DFT results

Pt5AgSi (P4/mmm)
functional: RPBE + Boltzmann transport
remark: the same calculation in r2SCAN missed its lab check
phonon-limited resistivity at 673 K (along a): 31.9 μΩ cm
phonon-limited resistivity at 673 K (along c): 39.7 μΩ cm
phonon-limited resistivity at 673 K (averaged over directions): 34.1 μΩ cm

RhB (P63/mmc)
functional: RPBE + Boltzmann transport
remark: the same calculation in r2SCAN missed its lab check
phonon-limited resistivity at 673 K (along a): 24.8 μΩ cm
phonon-limited resistivity at 673 K (along c): 16.2 μΩ cm
phonon-limited resistivity at 673 K (averaged over directions): 21.1 μΩ cm

tetragonal HfNi₂Si₂ (I4/mmm, No. 139)
functional: PBEsol + Boltzmann transport
remark: the same calculation in r2SCAN missed its lab check
phonon-limited resistivity at 673 K (along a): 36.5 μΩ cm
phonon-limited resistivity at 673 K (along c): 20.3 μΩ cm
phonon-limited resistivity at 673 K (averaged over directions): 28.8 μΩ cm

hexagonal PdBi (P6₃/mmc, No. 194)
functional: PBEsol + Boltzmann transport
remark: the same calculation in r2SCAN missed its lab check
phonon-limited resistivity at 673 K (along a): 23.9 μΩ cm
phonon-limited resistivity at 673 K (along c): 30.9 μΩ cm
phonon-limited resistivity at 673 K (averaged over directions): 25.9 μΩ cm

FeB-type TiSi (Pnma)
functional: RPBE + Boltzmann transport
remark: the same calculation in r2SCAN missed its lab check
phonon-limited resistivity at 673 K (along a): 59.0 μΩ cm
phonon-limited resistivity at 673 K (along b): 58.8 μΩ cm
phonon-limited resistivity at 673 K (along c): 56.7 μΩ cm
phonon-limited resistivity at 673 K (averaged over directions): 58.1 μΩ cm

LiBi (P4/mmm)
functional: r2SCAN + Boltzmann transport
remark: this method missed its lab check
phonon-limited resistivity at 673 K (along a): 22.0 μΩ cm
phonon-limited resistivity at 673 K (along c): 56.9 μΩ cm
phonon-limited resistivity at 673 K (averaged over directions): 27.7 μΩ cm

Al3Ir (P63/mmc)
functional: r2SCAN + Boltzmann transport
remark: this method missed its lab check; the lattice has imaginary phonons at 295 K in one or more functionals
phonon-limited resistivity at 673 K (along a): 53.3 μΩ cm
phonon-limited resistivity at 673 K (along c): 70.0 μΩ cm
phonon-limited resistivity at 673 K (averaged over directions): 57.9 μΩ cm

CoSn-type NiIn
functional: RPBE + Boltzmann transport
remark: the same calculation in r2SCAN missed its lab check
phonon-limited resistivity at 673 K (along a): 70.1 μΩ cm
phonon-limited resistivity at 673 K (along c): 10.7 μΩ cm
phonon-limited resistivity at 673 K (averaged over directions): 24.6 μΩ cm

beta-WB
functional: PBEsol + Boltzmann transport
remark: the same calculation in r2SCAN missed its lab check
phonon-limited resistivity at 673 K (along a): 40.0 μΩ cm
phonon-limited resistivity at 673 K (along b): 30.7 μΩ cm
phonon-limited resistivity at 673 K (along c): 28.6 μΩ cm
phonon-limited resistivity at 673 K (averaged over directions): 32.4 μΩ cm

hexagonal SrAu₅ (P6/mmm, No. 191)
functional: r2SCAN + spin-orbit coupling + Boltzmann transport
remark: the same calculation in r2SCAN missed its lab check
phonon-limited resistivity at 673 K (along a): 66.0 μΩ cm
phonon-limited resistivity at 673 K (along c): 24.9 μΩ cm
phonon-limited resistivity at 673 K (averaged over directions): 42.5 μΩ cm

orthorhombic YNi₄Si (Cmmm, No. 65), with b the longer of the a and b axes
functional: RPBE + Boltzmann transport
remark: the same calculation in r2SCAN missed its lab check
phonon-limited resistivity at 673 K (along a): 51.5 μΩ cm
phonon-limited resistivity at 673 K (along b): 32.1 μΩ cm
phonon-limited resistivity at 673 K (along c): 40.6 μΩ cm
phonon-limited resistivity at 673 K (averaged over directions): 39.9 μΩ cm

C14 Laves phase LuOs₂
functional: PBEsol + Boltzmann transport
remark: the same calculation in r2SCAN missed its lab check; the mean free path is too short for Boltzmann transport to be reliable
phonon-limited resistivity at 673 K (along a): 200 μΩ cm
phonon-limited resistivity at 673 K (along c): 87.5 μΩ cm
phonon-limited resistivity at 673 K (averaged over directions): 140 μΩ cm

S phase (Al₂CuMg)
functional: PBEsol + Boltzmann transport
remark: the same calculation in r2SCAN missed its lab check
phonon-limited resistivity at 673 K (along a): 13.0 μΩ cm
phonon-limited resistivity at 673 K (along b): 20.5 μΩ cm
phonon-limited resistivity at 673 K (along c): 11.7 μΩ cm
phonon-limited resistivity at 673 K (averaged over directions): 14.2 μΩ cm

tetragonal ordered PtCd₀.₅Zn₀.₅ (P4/mmm, No. 123)
functional: PBEsol + Boltzmann transport
remark: the same calculation in r2SCAN missed its lab check
phonon-limited resistivity at 673 K (along a): 8.60 μΩ cm
phonon-limited resistivity at 673 K (along c): 5.86 μΩ cm
phonon-limited resistivity at 673 K (averaged over directions): 7.44 μΩ cm

orthorhombic LaPd (Cmcm, No. 63)
functional: PBEsol + Boltzmann transport
remark: the same calculation in r2SCAN missed its lab check
phonon-limited resistivity at 673 K (along a): 49.6 μΩ cm
phonon-limited resistivity at 673 K (along b): 61.2 μΩ cm
phonon-limited resistivity at 673 K (along c): 37.2 μΩ cm
phonon-limited resistivity at 673 K (averaged over directions): 47.3 μΩ cm

IrO2 (P42/mnm)
functional: r2SCAN + spin-orbit coupling + Boltzmann transport
remark: the same calculation in r2SCAN missed its lab check
phonon-limited resistivity at 673 K (along a): 38.6 μΩ cm
phonon-limited resistivity at 673 K (along c): 61.7 μΩ cm
phonon-limited resistivity at 673 K (averaged over directions): 44.1 μΩ cm

CaCu2Si2 (I4/mmm)
functional: r2SCAN + Boltzmann transport
remark: this method missed its lab check
phonon-limited resistivity at 673 K (along a): 23.7 μΩ cm
phonon-limited resistivity at 673 K (along c): 17.1 μΩ cm
phonon-limited resistivity at 673 K (averaged over directions): 21.0 μΩ cm

AlB2-type TaB₂ (P6/mmm, No. 191)
functional: r2SCAN + Boltzmann transport
remark: this method missed its lab check
phonon-limited resistivity at 673 K (along a): 30.5 μΩ cm
phonon-limited resistivity at 673 K (along c): 29.5 μΩ cm
phonon-limited resistivity at 673 K (averaged over directions): 30.1 μΩ cm

tetragonal Sc₃MgRu₂ (P4/mmm, No. 123)
functional: r2SCAN + spin-orbit coupling + Boltzmann transport
remark: the same calculation in r2SCAN missed its lab check
phonon-limited resistivity at 673 K (along a): 32.9 μΩ cm
phonon-limited resistivity at 673 K (along c): 25.4 μΩ cm
phonon-limited resistivity at 673 K (averaged over directions): 30.0 μΩ cm

YCo2B2 (I4/mmm)
functional: r2SCAN + spin-orbit coupling + Boltzmann transport
remark: the same calculation in r2SCAN missed its lab check
phonon-limited resistivity at 673 K (along a): 39.5 μΩ cm
phonon-limited resistivity at 673 K (along c): 26.6 μΩ cm
phonon-limited resistivity at 673 K (averaged over directions): 34.0 μΩ cm

Cu2As (P4/nmm)
functional: PBEsol + Boltzmann transport
remark: the same calculation in r2SCAN missed its lab check
phonon-limited resistivity at 673 K (along a): 27.6 μΩ cm
phonon-limited resistivity at 673 K (along c): 35.8 μΩ cm
phonon-limited resistivity at 673 K (averaged over directions): 29.9 μΩ cm

cubic Ni₂TaAl (Fm3̄m, No. 225)
functional: r2SCAN + Boltzmann transport
remark: this method missed its lab check; the lattice has imaginary phonons at 295 K in one or more functionals; the mean free path is too short for Boltzmann transport to be reliable
phonon-limited resistivity at 673 K: 141 μΩ cm

orthorhombic LuGe₂ (Cmcm, No. 63)
functional: r2SCAN + spin-orbit coupling + Boltzmann transport
remark: the same calculation in r2SCAN missed its lab check
phonon-limited resistivity at 673 K (along a): 52.0 μΩ cm
phonon-limited resistivity at 673 K (along b): 109 μΩ cm
phonon-limited resistivity at 673 K (along c): 38.9 μΩ cm
phonon-limited resistivity at 673 K (averaged over directions): 55.4 μΩ cm

AlB2-type VB₂
functional: PBEsol + Boltzmann transport
remark: the same calculation in r2SCAN missed its lab check
phonon-limited resistivity at 673 K (along a): 23.6 μΩ cm
phonon-limited resistivity at 673 K (along c): 18.1 μΩ cm
phonon-limited resistivity at 673 K (averaged over directions): 21.4 μΩ cm